First-principles data

Si diffusion in the Ru bulk was studied in r2SCAN (remark: this method missed its lab check), where its Si_Ru–V_Ru pair migration barrier equals 1.79 eV.